Simulation summary

crystal  symmetry  functional  result
HfZr2Se6  P-31m  r²SCAN+rVV10  average Bader charge of Hf 2.08 e; average Bader charge of Zr 2.03 e; average Bader charge of Se -1.02 e
KSnI2Br  P21/m  r²SCAN+rVV10  K 3p electron count per atom (filled states) 6.0; occupied K 3p band center relative to the valence band maximum -13.54 eV; Sn 5s electron count per atom (filled states) 1.9; occupied Sn 5s band center relative to the valence band maximum -5.40 eV; Sn 5p electron count per atom (filled states) 1.6; I 5p electron count per atom (filled states) 5.4
BaCoRhO6  P1  r²SCAN+U  C11 184 GPa; C12 95.9 GPa; C13 61.2 GPa; C22 191 GPa; C23 65.0 GPa; C33 128 GPa
BaRh6SiSb3  P-6m2  r2SCAN  reflectance at a wavelength of 450 nm 53 %; reflectance at a wavelength of 550 nm 52 %; reflectance at a wavelength of 633 nm 52 %; reflectance at a wavelength of 650 nm 52 %
Ba3IrZn  P21/m  r²SCAN+rVV10  absorption cross section per particle volume (C_abs/V) for a small sphere immersed in water, 400 to 700 nm 22 μm²/μm³; absorption cross section per particle volume (C_abs/V) for a small sphere immersed in water, 700 to 1350 nm 9.0 μm²/μm³
HfCr3Ge2  P63/mmc  r2SCAN  magnetization M 0.33 μB/atom
Ni7Ir  Fm-3m  r2SCAN  d ln μ/d ln V of the magnetic moment μ 1.00; hydrostatic bulk modulus 230 GPa
MgAl4VO8  R3m  r²SCAN with spin–orbit coupling  orbital contribution to the V magnetic moment with spins oriented along the c axis -0.020 μB; orbital magnetic moment of vanadium with spins along the a axis -0.021 μB
KCu4AsS4  P21  r2SCAN  K 3p electron count per atom (filled states) 6.0; occupied K 3p band center relative to the valence band maximum -14.13 eV; Cu 3d electron count per atom (filled states) 9.7; occupied Cu 3d band center relative to the valence band maximum -2.17 eV; As 4s electron count per atom (filled states) 1.8; occupied As 4s band center relative to the valence band maximum -11.19 eV
BaRh2Al3  Cmcm  r2SCAN  Ba 5p electron count per atom (filled states) 5.9; band center ε_5p − EF of occupied Ba states -13.67 eV; Rh 4d electron count per atom (filled states) 8.5; band center ε_4d − EF of occupied Rh states -2.68 eV; Al 3p electron count per atom (filled states) 2.2; band center ε_3p − EF of occupied Al states -2.93 eV
Mg2Ag9Zn  P4/mmm  r2SCAN  absorptive part of the interband relative permittivity at 0.5 eV 36; absorptive part of the interband relative permittivity at 0.75 eV 9.9; absorptive part of the interband relative permittivity at 1 eV 4.4; absorptive part of the interband relative permittivity at 1.25 eV 2.4; absorptive part of the interband relative permittivity at 1.5 eV 1.5; absorptive part of the interband relative permittivity at 2 eV 0.86
CaNi2Al3  P6/mmm  r2SCAN  absorptive part of the interband relative permittivity at 0.5 eV 119; absorptive part of the interband relative permittivity at 0.75 eV 66; absorptive part of the interband relative permittivity at 1 eV 37; absorptive part of the interband relative permittivity at 1.25 eV 23; absorptive part of the interband relative permittivity at 1.5 eV 15; absorptive part of the interband relative permittivity at 2 eV 9.3
LaOTeS2  P4/nmm  HSE06  computed energy band gap 0.00 eV
ZrAs2O7  P21/c  r2SCAN  enthalpy of formation -2.05 eV per atom
Ba2HCl3  Ibam  HSE06  computed energy band gap 5.23 eV
Ca2ScTaN4  P2/m  HSE06  computed direct band gap 0.83 eV; computed fundamental gap including spin–orbit effects 0.83 eV; computed Eg^dir (with SOC) 0.83 eV
Sc2ZrIr  Pnma  r2SCAN  absorptive part of the interband relative permittivity at 0.5 eV 63; absorptive part of the interband relative permittivity at 0.75 eV 38; absorptive part of the interband relative permittivity at 1 eV 31; absorptive part of the interband relative permittivity at 1.25 eV 30; absorptive part of the interband relative permittivity at 1.5 eV 25; absorptive part of the interband relative permittivity at 2 eV 18
lacunar spinel GaTi4S8  -  r2SCAN  largest sphere-integrated spin magnetic moment 0.47 μB; ΔE (lowest non-altermagnetic order minus lowest altermagnetic order) -41 meV per magnetic atom
CaPtCuAl5  Imm2  r2SCAN  N(EF) with SOC 0.25 per eV per atom; spin-orbit-corrected cohesive energy E_coh 4.23 eV per atom
Pt2CuB  Cmcm  r2SCAN  reflectance at a wavelength of 450 nm 54 %; reflectance at a wavelength of 550 nm 57 %; reflectance at a wavelength of 633 nm 55 %; reflectance at a wavelength of 650 nm 54 %
ScAuGe  Pnma  r2SCAN  CIELAB lightness 79; CIELAB a* (+ red, − green) 1; color parameter b* 2; metric chroma C*ab 2
LaPtGa4  Cmcm  r2SCAN  CIELAB lightness 83; CIELAB a* (+ red, − green) 0.00; color parameter b* 3; metric chroma C*ab 3
VCoRuRh  Pmmm  r2SCAN  size of the Co NMR quadrupolar coupling CQ 17.7 MHz; highest pure quadrupole resonance frequency of cobalt 3.45 MHz; electric field gradient Vzz at Ru 3.08 ×10²¹ V/m²; asymmetry parameter of the electric field gradient at Ru 0.95; size of the Ru NMR quadrupolar coupling CQ 34.2 MHz; highest pure quadrupole resonance frequency of ruthenium 9.12 MHz
Sr2YScS4  P2/m  r2SCAN  Y 4d electron count per atom (filled states) 2.1; Sc 3d electron count per atom (filled states) 1.8; band center ε_3d − EF of occupied Sc states -3.22 eV; S 3p electron count per atom (filled states) 5.0; band center ε_3p − EF of occupied S states -4.91 eV